Compound; System; Theory; Remark; Result
the reaction CHCHCHCHCH* → CHCHCHCHC* + H* on Al/Ru-terminated RuAl(110); -; harmonic transition-state theory on optB88-vdW//rev-vdW-DF2; the same calculation in rev-vdW-DF2 missed its lab check on barriers; "log10(k_1/s⁻¹), forward step, T = 200 °C 13.0; log10(k_1/s⁻¹), forward step, T = 300 °C 13.1; log10(k_1/s⁻¹), forward step, T = 400 °C 13.1; base-10 logarithm of the per-site reverse rate constant in s⁻¹ at 300 °C and unit coverages 6.3"
the reaction Ni(CH2CHCH2)(Cp)* → Ni(Cp)* + CH2CHCH2* on Ni/Si-terminated NiSi(111) precovered with 1.9 (Cp) per nm²; 1.54 nm² cell; harmonic transition-state theory on RPBE//rev-vdW-DF2; "DFT didn't follow the whole path; may be too fast, as any rise to the separated fragments isn't counted"; "log10(k_1/s⁻¹), forward step, T = 200 °C 12.1; log10(k_1/s⁻¹), forward step, T = 300 °C 12.3; log10(k_1/s⁻¹), forward step, T = 400 °C 12.5; log10 of the reactive sticking probability at 300 °C, assuming no blocking by the layer -5.1"
reaction of Al(N(CH3)2)2* with Ti(CH3)Cl3* to form Al(N(CH3)2)2Cl* and Ti(CH3)Cl2* on Al-terminated Al3Ti(110); -; harmonic transition-state theory on optB88-vdW//rev-vdW-DF2; the same calculation in rev-vdW-DF2 missed its lab check on barriers; "log10 of the site-normalized forward rate constant in s⁻¹ at unit coverages, 200 °C 6.5; log10 of the site-normalized forward rate constant in s⁻¹ at unit coverages, 300 °C 7.6; log10 of the site-normalized forward rate constant in s⁻¹ at unit coverages, 400 °C 8.3; base-10 logarithm of the per-site reverse rate constant in s⁻¹ at 300 °C and unit coverages 8.0"
cyclo[C(CH2CH3)CH(O)CHCHCH]* + O* → cyclo[C(CHCH3)CH(O)CHCHCH]* + OH* on Rh(100); -; harmonic transition-state theory on RPBE//rev-vdW-DF2; -; "log10 of the site-normalized forward rate constant in s⁻¹ at unit coverages, 200 °C 4.4; log10 of the site-normalized forward rate constant in s⁻¹ at unit coverages, 300 °C 5.8; log10 of the site-normalized forward rate constant in s⁻¹ at unit coverages, 400 °C 6.8; base-10 logarithm of the per-site reverse rate constant in s⁻¹ at 300 °C and unit coverages 4.1"
reaction SiH(CH3)3* → SiH(CH3)2* + CH3* on Ru(0001) precovered with 2.5 acac per nm²; 1.59 nm² cell, acac: acetylacetonate; harmonic transition-state theory on RPBE//rev-vdW-DF2; "the saddle has no imaginary mode on a rigid slab; DFT didn't follow the whole path; an earlier saddle may be higher; may be too fast, as any rise to the separated fragments isn't counted"; "log10(k_1/s⁻¹), forward step, T = 200 °C -10.1; log10(k_1/s⁻¹), forward step, T = 300 °C -6.7; log10(k_1/s⁻¹), forward step, T = 400 °C -4.3"
decomposition of adsorbed Ir(Me-amd)(CO)2 into Ir(CH3NC(CH3)NCH2)(CO)2* plus H* on iridium ((111) facet) preloaded with 6.2 CH3 per square nanometre; 1.61 nm² cell, Me-amd: N,N'-dimethylacetamidinate; harmonic transition-state theory on RPBE//rev-vdW-DF2; "may be too fast, as any rise to the separated fragments isn't counted; the reactant is unbound in this method, so this means little"; "log10(k_1/s⁻¹), forward step, T = 200 °C 1.1; log10(k_1/s⁻¹), forward step, T = 300 °C 3.2; log10(k_1/s⁻¹), forward step, T = 400 °C 4.6"
loss of one H atom from adsorbed CH3OH to the Mo(110) surface, leaving CH3O* and H*, at an oxygen precoverage of 10.7 atoms per nm²; 1.12 nm² cell; harmonic transition-state theory on rev-vdW-DF2; "this method missed its lab check on clean surfaces' barriers; the layer has a lower arrangement that the search missed"; "log10(k_1/s⁻¹), forward step, T = 200 °C 7.5; log10(k_1/s⁻¹), forward step, T = 300 °C 8.4; log10(k_1/s⁻¹), forward step, T = 400 °C 9.0"
elementary step NH* + O* → OH* + N* on NiAl(100) with Al termination; -; harmonic transition-state theory on RPBE//rev-vdW-DF2; -; "log10 of the site-normalized forward rate constant in s⁻¹ at unit coverages, 200 °C -0.6; log10 of the site-normalized forward rate constant in s⁻¹ at unit coverages, 300 °C 1.7; log10 of the site-normalized forward rate constant in s⁻¹ at unit coverages, 400 °C 3.3; base-10 logarithm of the per-site reverse rate constant in s⁻¹ at 300 °C and unit coverages 3.7"